DFT results

zinc-blende AlP (space group F-43m), H on P's site, charge +2, H relaxed off the site, no free-carrier scattering, 1e20 defects/cm³ / PBEsol (partly with r2SCAN force constants) + T-matrix and Boltzmann transport (remark: the same calculation in r2SCAN missed its lab check on dopants that give free carriers; the defect's scattering is probably a little low) / relative lowering of the 300 K lattice thermal conductivity: 60 % / increase in thermal resistivity at room temperature: 18 m K/kW
Si vacancy close to the SiO2/strained Si0.75Ge0.25(110) interface (in-plane lattice constant of Si), 4.5 Å into the Si0.75Ge0.25 from interface 2, at a site bonded to 1 Ge + 3 Si, Fermi level at the VBM of Si0.75Ge0.25, against Si / r2SCAN (remark: one site in one model; a nearby site is lower; a lower state of another sort isn't counted; not checked against measurements) / formation energy of the defect with charge q = -2: 4.29 eV